Calculations on ordered Ge0.5Si0.5O2 (001) (P-42_1m) (16.7 Å thick film) with r²SCAN+D3(BJ) yield an electron affinity of 4.98 eV. With DFT (LDA), we obtain for Ni2YZn4 (101) (I4/mmm) (11.7 Å thick film) a computed band-gap energy of 0.00 eV. With DFT-HSE06, we obtain for substitutional Cl on the Te site (ClTe) in CuSbTe (P2_13) (1 out of 8) a density of states N(E) averaged over approximately EF ± 0.4 eV of 0.419 states/eV per atom. With r²SCAN+SOC, we obtain for BiInN2Ti4 (11-20) (P-6m2) (4.8 Å thick film) a computed band-gap energy of 0.00 eV. Calculations on Cu2Nb (11-20) (P6/mmm) (4.2 Å thick film) with mBEEF (remark: doubtful: it includes the strain energy of another functional's geometry) yield a surface formation energy of 1.95 J/m2. With DFT-HSE06, we obtain for Au2NSr4 (I4/mmm) a density of states N(E) averaged over approximately EF ± 0.2 eV of 0.379 states/eV per atom. With DFT-PBEsol, we obtain for MgPb2Sn2S5 (R3m) a density of states N(E) averaged over approximately EF ± 0.2 eV of 0.024 states/eV per atom. With r²SCAN+D3(BJ)-ATM, we obtain for InMg4Pt4Zn3 (P-43m) a mean atomic volume of 18.9 Å³/atom. Calculations on substitutional Zr on the Hf site (ZrHf) in C5HfNb3W (R3m) (1 out of 4) with r²SCAN+D3(BJ)-ATM+SOC (remark: doubtful: it includes the strain energy of another functional's geometry) yield an energy of substitution of 0.10 eV. Calculations on substitutional Al on the Zn site (AlZn) in Au2SnSrZn (I-4m2) (1 out of 5) with DFT-r2SCAN yield a cell length a of 4.431 Å, a c lattice constant of 11.81 Å, a ⟨dNN⟩ (dopant site, 4-fold coordination) of 2.643 Å and a lattice volume change on a per-atom basis of -0.057 %. Calculations on InRu4Sc5 (101) (P4/mmm) (6.3 Å thick film) with DFT-r2SCAN (remark: doubtful) yield a density of states N(E) averaged over approximately EF ± 0.2 eV of 0.679 states/eV per atom. Calculations on substitutional In on the Zn site (InZn) (site 2 of 2) in ordered ZnSn0.5Ge0.5P2 (I-4) (1 out of 10) with BEEF-vdW yield a computed max. energy gap near EF of 1.058 eV and a computed E_gap (HOMO-LUMO) of 0.000 eV. Calculations on the neutral Rh vacancy (VRh) in AuLa2Rh3 (R-3m) (24-atom supercell) with DFT-r2SCAN yield an average outward displacement of the defect's nearest neighbors of -0.004 Å and a maximum displacement of a host atom from its unrelaxed position of 0.076 Å. Calculations on a neutral H interstitial defect (H_i) in Cl6PbRbSb (P312) (27-atom supercell) with DFT-HSE06 yield a computed E_gap (HOMO-LUMO) of 1.923 eV, a total magnetization of the cell of 1 Bohr magnetons and a largest single-site spin moment (m_max) of 0.513 Bohr magnetons. With r²SCAN+rVV10, we obtain for a neutral O vacancy (site 4 of 4) in MgSiO3 (Imm2) (30-atom cell, from the pure elements) (remark: doubtful: it includes the strain energy of another functional's geometry) a formation energy E_f of 6.85 eV. Calculations on F4Fr2Mg (100) (I4/mmm) (8.4 Å thick film) with DFT-r2SCAN yield an electron affinity of 0.77 eV. Calculations on AlC6Nb12Si5 (P-62m) with vdW-DF-C09 yield a computed band-gap energy of 0.00 eV. With DFT-r2SCAN, we obtain for ordered InP0.125As0.375Sb0.5 (Pmm2) a cell length a of 4.469 Å, a unit-cell parameter b of 4.470 Å and a c lattice constant of 25.13 Å. With DFT-r2SCAN, we obtain for a neutral Ge antisite on the Si site (GeSi) in ordered Sn0.5GeSi1.5N4 (R-3m) (relative to the pure elements, supercell of 28 atoms) a formation energy E_f of 2.56 eV. Calculations on the (101) surface of YCu4Zn2 (I4/mmm) (7.8 Å film) with DFT-r2SCAN yield an average nearest-neighbor distance ⟨dNN⟩ of 2.488 Å, a distance between the top and bottom atomic planes of the slab of 6.052 Å and a shortest interatomic distance of 2.375 Å. With r²SCAN+SOC, we obtain for Ag4Cu3 (100) (I4mm) (7.1 Å thick film) an E_vac − EF of 4.25 eV. Calculations on Sc on a lattice site (ScSb) in gray antimony (Sb) (6.25% Sc substitution) with DFT-HSE06 yield a density of states N(E) averaged over approximately EF ± 0.4 eV of 0.115 states/eV per atom. Calculations on Au6BiSb3Sn2 (Amm2) with PET-OMAD-S (machine-learned potential) yield a mean atomic volume of 23.1 Å³/atom. With SOGGA, we obtain for substitutional Br on the S site (BrS) (next to 2 Sn and 1 Zr) in a sheet of S2SnTe2Zr (1 out of 12) (remark: doubtful) an E_vac − EF of 5.07 eV.